First-principles data

HfSi₃C₂Ge₂ (space group #160) | r²SCAN (remark: doubtful) | density of states within about 0.2 eV of the Fermi level 0.337 states/eV per atom
TiIrO₄ (space group #65), uniaxial [001] strain of -1% | LDA | density of states within about 0.2 eV of the Fermi level 0.363 states/eV per atom
D022 NbPd₃ (space group #139) | vdW-DF-C09 | density of states within about 0.2 eV of the Fermi level 0.488 states/eV per atom | mean Fermi velocity 4.520 10⁵ m/s
MnFeTi₂O₆ (space group #146) | vdW-DF2 (remark: not the ground state) | density of states within about 0.2 eV of the Fermi level 0.362 states/eV per atom | spin polarisation near the Fermi level -81.45 % | largest spin moment on one atom 4.278 μB
ordered Nb₀.₅Ta₀.₅O₂ (space group #119) | r²SCAN | density of states within about 0.2 eV of the Fermi level 0.239 states/eV per atom
TiVSi₄ (space group #38), uniaxial [001] strain of +3% | GGA-PBE | density of states within about 0.2 eV of the Fermi level 0.538 states/eV per atom | energy relative to the unstrained cell 5.053 meV/atom | uniaxial stress, positive in tension 4.123 GPa
Ti₃Co₂NiSi₃ (space group #38), (001) in-plane biaxial strain of +2.25% | RPBE | density of states within about 0.2 eV of the Fermi level 0.758 states/eV per atom
Y4Pd4InBi (space group P4/m) | AM05 | density of states within about 0.2 eV of the Fermi level 0.645 states/eV per atom
CrPAs (space group #12) | GGA-PBEsol | density of states within about 0.2 eV of the Fermi level 0.266 states/eV per atom
TaV₃C₄ (space group #187), cell parameters taken from TaNb₃C₄ | WC | density of states within about 0.2 eV of the Fermi level 0.751 states/eV per atom
CsBaSb₄ (space group #6), +1% (100) biaxial strain, out-of-plane dimension fixed | GGA-PBE | density of states within about 0.2 eV of the Fermi level 0.310 states/eV per atom | energy relative to the unstrained cell 1.086 meV/atom | mean in-plane stress, positive in tension 0.423 GPa
delta-tungsten mononitride, uniaxial [11̄00] strain of -1% | r²SCAN | density of states within about 0.2 eV of the Fermi level 0.495 states/eV per atom | mean Fermi velocity 7.293 10⁵ m/s | energy relative to the unstrained cell 1.699 meV/atom | uniaxial stress, positive in tension -5.213 GPa